Simulation summary

Formula, Symmetry, Case, Theory, "Theoretical direct gap E_g,dir [eV]"
Cs2TeCl4I2, "I4/mmm, No. 139", at 1.5 GPa, HSE, 2.397